DFT results

r2SCAN run on a-InGaZnO4 at a low density of 4.75 g/cm³, O atom (of a hydroxyl; neighbours Zn at 1.90 Å (which has 4 O), In at 2.15 Å (5 O); H at 0.989 Å; 0.99 Å from the defect) at interstitial H (charge -1; as a hydroxyl; nearest metals Zn at 2.6 Å, In at 2.8 Å, In at 2.8 Å, Zn at 2.9 Å and Zn at 3.1 Å) (remark: such values missed their lab check; a learned potential made the glass; it may ionize in a larger cell; metals trap two of the electrons, and in HSE06 such forms are almost never as stable as charge +1; the sign means little, as η is near 1) finished: quadrupole coupling C_Q of ¹⁷O = 5.34 MHz, field-gradient asymmetry η = 0.92
RPBE run on Ge diffusion in bulk fcc Au (remark: the same calculation in r2SCAN missed its lab check) finished: energy of the substitutional Ge above the most stable state of Ge there = 0.00 eV, energy of the pair of substitutional Ge and a vacancy on Au sites above the most stable state of Ge there = 0.23 eV
RPBE on rescaled rev-vdW-DF2 geometries run on one Sc atom filling a monovacancy 4.2 Å beneath the Ru(0001) surface (remark: the same calculation in rev-vdW-DF2 missed its lab check on pure metals) finished: substitution energy (Sc taken from solid Sc, Ru returned to solid Ru) = -0.09 eV
r2SCAN + transition-state theory with a kT/h prefactor run on a Si dangling bond (backed by two N and one O) near the interface of Si2N2O on Si(001), 3.5 Å into the amorphous Si2N2O from interface 1, total charge 0, reaction: Si-H + H2O → Si-OH + H2 (remark: one path at one site in one model; not checked against measurements) finished: log10 of the zero-point-corrected forward rate per second (at 125 °C) = -5.7, log10 of the zero-point-corrected forward rate per second (at 400 °C) = 2.1, log10 of the zero-point-corrected reverse rate per second (at 125 °C) = -8.9, log10 of the zero-point-corrected reverse rate per second (at 400 °C) = 0.3
HSE06 run on wurtzite GaN co-doped with Li (2.08% of cation sites) and Zr (4.17% of cation sites), stress-free, Ga45Zr2LiN48 SQS supercell, one configuration (remark: not checked against measurements) finished: longitudinal sound speed along c at open circuit = 7.83 km/s
r2SCAN run on amorphous Ga-Zn-O with Ga:Zn = 1:2, Zn atom (bonded to 4 O; 3.94 Å from the defect) at interstitial H (charge -1; as a hydroxyl; nearest metals Zn at 2.4 Å, Ga at 2.5 Å, Zn at 2.5 Å, Zn at 2.5 Å and Ga at 3.0 Å) (remark: such values missed their lab check; a learned potential made the glass; metals trap two of the electrons, and in HSE06 such forms are almost never as stable as charge +1; the sign means little, as η is near 1) finished: quadrupole coupling C_Q of ⁶⁷Zn = -24.9 MHz, field-gradient asymmetry η = 0.96
CCSD(T)//ωB97X-D3(BJ) run on gaseous Si2H5(NiPr2), name: (diisopropylamino)disilane finished: vertical ionization energy = 7.86 eV, adiabatic ionization energy = 7.55 eV
HSE06 (partly with r2SCAN force constants) + T-matrix and Boltzmann transport run on aluminum nitride (AlN), W substitutional on Al (WAl), N_defect = 1e20 cm^-3, charge state +3, free-carrier scattering omitted (remark: the same calculation in r2SCAN missed its lab check on dopants that give free carriers; the defect's scattering is probably a little low) finished: mean phonon-defect scattering rate (2 THz) = 8.0 ns⁻¹, mean phonon-defect scattering rate (3 THz) = 140 ns⁻¹, mean phonon-defect scattering rate (4 THz) = 440 ns⁻¹, mean phonon-defect scattering rate (6 THz) = 140 ns⁻¹, mean phonon-defect scattering rate (8 THz) = 150 ns⁻¹, mean phonon-defect scattering rate (12 THz) = 200 ns⁻¹
r2SCAN ΔSCF run on metal-insulator-metal stack (amorphous SiO2, TiN(001) electrodes, O excess of 1.7 atoms/nm²), N atom (bonded to 6 Ti at 2.09 to 2.13 Å; 4.2 Å into the electrode from the electrode's outer plane) in a stack (remark: atoms' shifts narrowly missed their lab check; one small model of the interface) finished: core-level N 1s binding energy (from the Fermi level, calibrated to one measured line) = 397.22 eV, core-level N 1s binding-energy shift (relative to the mean line inside the electrode) = 0.00 eV
rev-vdW-DF2//r2SCAN+rVV10 run on ClF3 adsorbed on the hydroxylated (-111) surface of monoclinic HfO2 carrying 2.3 terminal OH, 2.3 bridging OH and 2.3 H2O per nm², undissociated, 0.76 molecules/nm² (remark: not checked against measurements; partly dissociated, with a bond stretched by over 18%) finished: adsorption energy (negative if bound) = -1.63 eV
ωB97M-V//ωB97X-D3(BJ) run on gas-phase ligand-exchange reaction Si(CH3)4 + AlCl3 → SiCl(CH3)3 + Al(CH3)Cl2 (remark: not checked against measurements) finished: reaction enthalpy at 298 K = 23.2 kJ/mol, Gibbs energy of reaction at 100 °C and 1 bar = 11.9 kJ/mol, Gibbs energy of reaction at 200 °C and 1 bar = 9.2 kJ/mol, Gibbs energy of reaction at 300 °C and 1 bar = 6.6 kJ/mol, Gibbs energy of reaction at 400 °C and 1 bar = 4.0 kJ/mol
r2SCAN run on the (31-42) twin boundary in hcp Zr (remark: this method missed its lab check; may depend on the cell's size) finished: grain boundary energy = 0.632 J/m², excess volume per area = 0.09 Å
r2SCAN + Landauer transport run on C at the asymmetric 31° grain boundary (-5 -3 4)/(-3 2 1) in θ-CuAl2, lowest-energy solute arrangement identified, 1.81 per nm² (remark: this method missed its lab check on pure metals' clean boundaries) finished: specific resistance added to the clean boundary's = 0.159 fΩ m², specific resistance = 1.16 fΩ m², mean electron reflection probability (incident from the (-5 -3 4) grain) = 53.0 %, mean electron reflection probability (incident from the (-3 2 1) grain) = 51.6 %, Landauer conductance per area = 0.4517 ×10¹⁵ S/m²
r2SCAN+rVV10 run on short-circuited Pt(001)/KNbO3(001)/Pt(001) capacitor with a tetragonal P4mm film, 17 cation planes thick, ending in KO, fcc Pt strained to fit the film, abrupt single-domain model (remark: not checked against measurements) finished: lower principal strain of the electrode to fit the film (positive if tensile) = 0.9 %, higher principal strain of the electrode to fit the film (positive if tensile) = 0.9 %
HSE06 run on HfZrO4 (Pc), C on O's site next to F on O's site, an ordered alloy, in its lowest form at each charge (remark: not checked against measurements) finished: change in formation energy at a hydrostatic volume change of -1.5% (charge +1, Fermi level at the valence band top) = 144 meV, change in formation energy at a hydrostatic volume change of +1.5% (charge +1, Fermi level at the valence band top) = -151 meV, change in formation energy at -2% biaxial strain in the (001) plane (charge +1, Fermi level at the valence band top) = 159 meV, change in formation energy at +2% biaxial strain in the (001) plane (charge +1, Fermi level at the valence band top) = -208 meV, change in formation energy at -1% strain under uniaxial stress along [100] (charge +1, Fermi level at the valence band top) = -21 meV, change in formation energy at +1% strain under uniaxial stress along [100] (charge +1, Fermi level at the valence band top) = 14 meV
ωB97M-V//PBE0-D3(BJ) run on the gas-phase reaction Al(MeCp)3 → Al(MeCp)2 + MeCp (remark: not checked against measurements) finished: bond dissociation enthalpy at 298 K = 268.0 kJ/mol, Gibbs energy of reaction at 298 K and 1 bar = 205 kJ/mol, Gibbs energy of reaction at 500 K and 1 bar = 161 kJ/mol, Gibbs energy of reaction at 700 K and 1 bar = 116 kJ/mol
LAK + Boltzmann transport with a constant mean free path run on cubic In3La (Pm-3m), geometry optimized at the r²SCAN level (remark: the same calculation in r2SCAN missed its lab check; the mean Hall coefficient's sign depends on the scattering that is assumed) finished: ordinary weak-field Hall coefficient at 295 K (negative if electron-like) = -0.697 ×10⁻¹⁰ m³/C
HSE06 ΔSCF on r2SCAN+rVV10 geometries run on MgO(100) (clean surface), C atom (bonded to 3 H and C; one of 4 alike) of intact adsorbed SiH3(NiPr2), adsorbed at an areal density of 0.71/nm² (remark: its lab check passed, but had no case like this) finished: core-level C 1s binding energy (from the vacuum level of the adsorbate-free surface, calibrated to one measured line) = 289.16 eV
rev-vdW-DF2 run on reaction Al(C2H5)2(MeCp)* → Al(C2H5)2* + (MeCp)* on Al/Sc-terminated Al3Sc(111) (remark: this method puts whole depositions too far uphill) finished: reaction energy (each species adsorbed separately) = -0.93 eV
LDA on r2SCAN+rVV10 geometries run on isolated TiO2(001) slab of 2 cation layers cleaved from bulk anatase (I41/amd), bare surfaces (remark: not checked against measurements; these methods wrongly put other TiO2 phases below rutile) finished: energy relative to the bulk rutile (P42/mnm) phase = 1126.6 meV per cation, energy of the crystal that it was cut from relative to the bulk rutile (P42/mnm) phase = -35.8 meV per cation
HSE06 on r2SCAN geometries run on amorphous In-Zn-O with In:Zn = 1:3, Zn atom (neighbours O at 1.90, 1.93 and 1.96 Å; nearest metal Zn at 2.83 Å; 2.27 Å from the defect) at an O vacancy (charge +2; the missing O was bonded to 1 In and 3 Zn; nearest metals Zn at 2.1 Å, In at 2.2 Å, Zn at 2.3 Å, Zn at 2.4 Å and In at 3.4 Å) (remark: such values missed their lab check; a learned potential made the glass; includes a lasting rearrangement of the glass) finished: quadrupole coupling C_Q of ⁶⁷Zn = 49.3 MHz, field-gradient asymmetry η = 0.20
r2SCAN + SOC run on orthorhombic GaNiLu (Pnma), r2SCAN-relaxed structure, b < a < c finished: product ρλ of resistivity and mean free path (constant mean free path, along a) = 13.4 ×10⁻¹⁶ Ω m², product ρλ of resistivity and mean free path (constant mean free path, along b) = 11.3 ×10⁻¹⁶ Ω m², product ρλ of resistivity and mean free path (constant mean free path, along c) = 25.4 ×10⁻¹⁶ Ω m², product ρλ of resistivity and mean free path (constant mean free path, from the conductivity's mean over directions) = 14.8 ×10⁻¹⁶ Ω m²
r2SCAN run on SnO2 (P42/mnm) with Ce on 6.25% of the Sn sites (1.7×10²¹ cm⁻³), periodic array of neutral dopants, at the undoped r2SCAN lattice, no spin-orbit coupling (remark: not checked against measurements) finished: mean energy of the Ce f level in the conduction band (above the valence band edge) = 2.83 eV, bottom of the Ce f level in the conduction band (above the valence band edge) = 2.43 eV, top of the Ce f level in the conduction band (above the valence band edge) = 3.41 eV, filling of the Ce f level in the conduction band = 0.0 %, share on Ce of the Ce f level in the conduction band = 93 %
PBEsol run on adsorbed Ir cluster of size n = 5 on W(110), adsorbed without reacting with the surface (remark: the same calculation in r2SCAN+rVV10 missed its lab check) finished: energy of the heaped or upright form less the flat-lying form = 3.27 eV